AuIrCa6 in P-31c
functional: DFT (r2SCAN)
ε″ (interband, 0.5 eV): 66
ε″ (interband, 0.75 eV): 47
ε″ (interband, 1 eV): 31
ε″ (interband, 1.25 eV): 21
ε″ (interband, 1.5 eV): 15
ε″ (interband, 2 eV): 7.4

CaLaGaGe in Amm2
functional: DFT (r2SCAN)
ε″ (interband, 3 eV): 13
ε″ (interband, 5 eV): 7.8

Cr10SrO15 in Cmce
functional: r2SCAN+U
bulk modulus B0: 174 GPa

Cu2ScYAs4 in P4mm
functional: DFT (r2SCAN)
mean atoms-in-molecules (AIM) charge on Y: 1.74 e
mean atoms-in-molecules (AIM) charge on Sc: 1.64 e
mean atoms-in-molecules (AIM) charge on Cu: 0.11 e
mean atoms-in-molecules (AIM) charge on As: -0.90 e

Zn12Pd3Mn in P4/mmm
functional: DFT (r2SCAN)
⟨V_Bader⟩(Mn): 12.7 Å^3
⟨V_Bader⟩(Pd): 17.6 Å^3
⟨V_Bader⟩(Zn): 13.0 Å^3

VBa3O6 in Cmc2_1
functional: DFT (r2SCAN)
elastic constant C44: 28.3 GPa
elastic constant C55: 27.3 GPa
elastic constant C66: 10.2 GPa

SrBaAsBr in R3m
functional: r2SCAN+rVV10
magnitude of e²qQ/h at the Sr site: 30.3 MHz
highest nuclear quadrupole resonance frequency of strontium: 5.05 MHz
Vzz(As): 3.61 ×10²¹ V/m²
EFG asymmetry parameter η at the As site: 0.00
magnitude of e²qQ/h at the As site: 27.1 MHz
highest nuclear quadrupole resonance frequency of arsenic: 13.6 MHz

Al6NiBa in P4/mmm
functional: DFT (r2SCAN)
ε″ (interband, 0.5 eV): 48
ε″ (interband, 0.75 eV): 40
ε″ (interband, 1 eV): 27
ε″ (interband, 1.25 eV): 22
ε″ (interband, 1.5 eV): 19
ε″ (interband, 2 eV): 19

GdBa2Cl7 in P2_1/c
functional: r2SCAN+rVV10
Ba 5p orbital occupancy per atom: 6.0
DOS-weighted average of E − E_VBM over occupied Ba 5p states: -10.59 eV
Gd 5d orbital occupancy per atom: 1.6
Gd 4f orbital occupancy per atom: 7.1
DOS-weighted average of E − E_VBM over occupied Gd 4f states: -3.29 eV
Cl 3p orbital occupancy per atom: 5.6

CeCoSi2 in Cmcm
functional: DFT (r2SCAN)
logarithmic volume derivative of the magnetic moment: 18.5
bulk modulus (K): 115 GPa

Pd9MnHf2 in P4/mmm
functional: DFT (r2SCAN)
Vzz(Hf): -0.39 ×10²¹ V/m²
EFG asymmetry parameter η at the Hf site: 0.00
magnitude of e²qQ/h at the Hf site: 31.9 MHz
highest nuclear quadrupole resonance frequency of hafnium: 6.84 MHz
Vzz(Mn): 0.48 ×10²¹ V/m²
EFG asymmetry parameter η at the Mn site: 0.00

Mn3CrNb2 in R-3m
functional: DFT (r2SCAN)
Nb 4d projected DOS at the Fermi level (states/eV per Nb atom): 1.13
Cr 3d projected DOS at the Fermi level (states/eV per Cr atom): 0.60
Mn 3d projected DOS at the Fermi level (states/eV per Mn atom): 0.55

Ni2CaP4 in Fddd
functional: DFT (r2SCAN)
small-sphere absorption in water over the 400–700 nm range: 14 μm²/μm³
small-sphere absorption in water over the 700–1350 nm range: 7.8 μm²/μm³

CdBaSbH in P4/nmm
functional: r2SCAN+rVV10
magnitude of e²qQ/h at the H site: 0.0056 MHz
highest nuclear quadrupole resonance frequency of hydrogen: 0.0042 MHz

MnSb2O6Se in C2/c
functional: hybrid DFT (HSE06)
largest sphere-integrated Mn moment magnitude: 4.12 Bohr magnetons

Ni3O8 in R-3
functional: r2SCAN+U
Vzz(Ni): -1.46 ×10²¹ V/m²
EFG asymmetry parameter η at the Ni site: 0.18
magnitude of e²qQ/h at the Ni site: 5.73 MHz
highest nuclear quadrupole resonance frequency of nickel: 2.88 MHz